Simulation summary

aqueous reaction CH3C(O)OOH + H16GeOSi9 (SMILES [OH][Ge]12[SiH2][SiH]3[SiH2][SiH]([SiH2][SiH]([SiH2]3)[SiH2]1)[SiH2]2) → CH3COOH + H16GeO2Si9 (SMILES [OH][Ge]12[O][SiH2][SiH]3[SiH2][SiH]([SiH2][SiH]([SiH2]3)[SiH2]1)[SiH2]2), in pure water, 1 M undissociated molecules, continuum solvation only; ωB97M-V/C-PCM//B3LYP-D4 (remark: checked against only a few measurements); Gibbs energy of reaction at 25 °C -423.4 kJ/mol
reaction CH3C(O)OOH + SiF3(Si(GeH3)(SiH3)2) → CH3COOH + SiF3(OSi(GeH3)(SiH3)2) in water, in pure water, 1 M undissociated molecules, continuum solvation only; DLPNO-CCSD(T)/CBS//B3LYP-D4 plus ωB97M-V/SMD solvation (remark: checked against only a few measurements); Gibbs energy of reaction at 25 °C -512.0 kJ/mol
the aqueous reaction H3PO4 + Cd(OH)(TeH)(H2O)2 → P(O)(OH)2(OCd(OH)(H2O)2) + TeH2, undissociated molecules at 1 mol/L in pure water, no explicit solvent; PBE0-D3(BJ)/SMD//B3LYP-D4 (remark: checked against only a few measurements); Gibbs energy of reaction at 25 °C 29.1 kJ/mol
the aqueous reaction CH3C(O)OOH + Si(OH)(CH3)(OSiH3)2 → CH3COOH + Si(OH)(OCH3)(OSiH3)2, undissociated molecules at 1 mol/L in pure water, no explicit solvent; PBE0-D3(BJ)/SMD//B3LYP-D4 (remark: checked against only a few measurements); Gibbs energy of reaction at 25 °C -316.8 kJ/mol